Computed values

| Formula | Symmetry | System | Method | Remark | Result |
|---|---|---|---|---|---|
| bromine-modified silicon (100) (starting surface: clean, p(2×2) asymmetric dimers, amount added: 8.5 atoms/nm²) | - | recoil ejection of Br from the surface, kick along the outward normal to the Br atom, which has 1 Br-Si bond to the surface and is outermost, 1.18 nm² cell at 0 K, one trajectory after a recoil of 3.668 eV, the departing fragment being the kicked atoms with any ligands that hung on them, less any that have broken away | r2SCAN molecular dynamics | - | E_⊥ of the departing fragment at 17.47 fs 3.11 eV; E_⊥ of the departing fragment at 38.66 fs 2.04 eV; E_⊥ of the departing fragment at 66.48 fs 0.89 eV; E_⊥ of the departing fragment at 126.1 fs 0.03 eV; E_⊥ of the departing fragment at 233.42 fs 0.45 eV; E_⊥ of the departing fragment at 281.12 fs 0.27 eV |
| SiH₂Cl adsorbate on Ni/Si-terminated NiSi(111) with a preadsorbed iPr-dad density of 0.6 nm⁻² | - | 1.54 nm² cell, iPr-dad: 1,4-diisopropyl-1,4-diazabutadiene | rev-vdW-DF2 | - | nearest-neighbour distance from adsorbate Si to surface Si 2.34 Å; r(Si–H) within the adsorbate 1.50 Å; r(Si–Cl) within the adsorbate 2.10 Å |
| surface reaction Mo(PF₃)₆_ads → Mo(PF₃)₅_ads + PF₃_ads on Mo(110) with a H precoverage of 4.6 × 10¹⁴ atoms/cm² | - | in-plane cell area 1.75 nm² | harmonic transition-state theory on optB88-vdW//rev-vdW-DF2 | the same calculation in rev-vdW-DF2 missed its lab check on clean surfaces' barriers; any barrier to entering the layer is left out; only an estimate, as no saddle converged; may be too fast, as any rise to the separated fragments isn't counted | log10 of the unblocked reaction probability per gas-surface encounter at 300 °C (no blocking by the layer) -0.3 |
| superlattice of alternating (111) layers of perovskite CaTiO₃ and CaZrO₃ | - | 2/2 superlattice, fully relaxed, space group Pc, pseudocubic axes with a ≤ b ≤ c | PBEsol on r2SCAN+rVV10 geometries | this method missed its lab check | high-frequency dielectric constant along a 5.36; ε_∞ along b 5.41; optical permittivity ε_∞ along c 5.41 |
| h-BN | P63/mmc | B on N's site next to interstitial H, at the measured lattice, charge 0, spin 1/2, about Cs symmetry, nucleus: B with 1 H at 1.38 Å, 2 N at 1.43 Å and 1 B at 1.69 Å, 1.69 Å from the atom with the most spin | PBEsol on HSE06 geometries | - | a_iso(¹¹B) 103 MHz; A_dip(¹¹B) (A∥ = A_iso + 2A_dip) 17.8 MHz; ¹¹B quadrupolar coupling constant C_Q 2.71 MHz; local spin population from Voronoi analysis 0.201 electrons |
| bare Ru(0001) | - | reaction F* + SiMe3* → SiMe3F (ligand's removal by a reducing agent's fragment; following SiMe3F → SiMe3* + F*; the grafted Si is bonded to three Ru of the surface), 1.01 nm² cell | r2SCAN+rVV10 | - | ZPE correction to the reaction energy, with separated products as the final state 0.05 eV |
| bare (101̄0) facet of hexagonal wurtzite ZnO | - | C atom (in C5HF6O2; bonded to H and 2 C) of reacted hexafluoroacetylacetone (enol) (split into C5HF6O2 (on Zn) and H (on O)), areal coverage of 0.75 per square nanometer | HSE06 ΔSCF on r2SCAN+rVV10 geometries | its lab check passed, but had no case like this; other products may be lower | binding energy E_b of the carbon 1s level with respect to the vacuum level of the surface without adsorbates (calibrated to one measured line) 289.97 eV |
| zinc blende GeSi | - | oxygen replacing germanium (O(Ge)), q=-1, 1 unpaired electron, O off its site, interstitial-plus-vacancy-like, ordered cell, phonon–free-carrier scattering off | PBEsol (partly with r2SCAN force constants) + T-matrix and Boltzmann transport | the same calculation in r2SCAN missed its lab check on dopants that give free carriers; leaves out scattering by the defect's spin or reorientation; from a small supercell, whose images affect the defect strongly; the real, disordered material conducts heat much less well; rough, as an atom is too loosely held to be harmonic; the force constants are rough | phonon thermal conductivity at 300 K and a defect density of 1 × 10¹⁷ cm⁻³ 107 W/(m·K); phonon thermal conductivity at 300 K and a defect density of 1 × 10¹⁸ cm⁻³ 96.9 W/(m·K); lattice thermal conductivity κ_l (300 K, 1e19 defects/cm³) 64.7 W/(m·K); lattice contribution to the thermal conductivity at 300 K with 1 × 10²⁰ defects per cm³ 26.8 W/(m·K) |
| zinc blende indium phosphide | F4̄3m, No. 216 | antisite indium on the phosphorus sublattice (In(P)), charge -1, spin 1/2, about Cs symmetry, nucleus: In with 3 P at 2.58 Å and 1 In at 2.63 Å, 2.63 Å from the atom with the most spin | DD-PBE0 on HSE06 geometries | the isotropic part lacks core polarization | Fermi contact hyperfine parameter a of ¹¹⁵In -111 MHz; anisotropic ¹¹⁵In hyperfine interaction constant b (A∥ = a + 2b) -0.65 MHz |
| AlN(101̄0) fully covered by NH₂ on the top Al sites and H on the top N sites, one per site | - | reaction N-H* + N-Ga(NH2)2* → (N)2Ga(NH2)* + NH3 (condensation; following N-H* + GaMe3 → N-GaMe2* + CH4 and then N-GaMe2* + NH3 → N-GaMe(NH2)* + CH4 and then N-GaMe(NH2)* + NH3 → N-Ga(NH2)2* + CH4; the grafted Ga is bonded to one N and one NH2 of the surface), A = 0.93 nm² per surface cell | transition-state theory on rev-vdW-DF2//r2SCAN+rVV10 | not checked against measurements; the products lie above the transition state | log10 of the rate constant in s⁻¹ at 100 °C 3.3; log10 of the rate constant in s⁻¹ at 200 °C 5.3; log10 of the rate constant in s⁻¹ at 300 °C 6.5; log10 of the rate constant in s⁻¹ at 400 °C 7.4 |
| pristine Cu(111) | - | Sn atom (in C6H18N3Sn; bonded to 3 N, and to 3 Cu of the surface) of reacted Sn(NMe2)4 (split into C6H18N3Sn (on Cu) and C2H6N (on Cu)), areal coverage of 0.67 per square nanometer | RPBE ΔSCF on r2SCAN+rVV10 geometries | its lab check passed, but had no case like this; its calibration, in a metal, may not carry over; other products may be lower | Sn 3d5/2 binding energy (referenced to the Fermi level, calibrated to one measured line) 485.39 eV |
| low-density a-InGaZnO₄ (4.75 g/cm³) with interstitial H | - | structure 8, 168 atoms per cell, E_F = E_C, μ = ½E(H₂) | HISS | a learned potential made the glass; the activation energy is too high, to judge by measurements | sum of the lowest formation energy and the long-range migration barrier, charge +1 0.83 eV |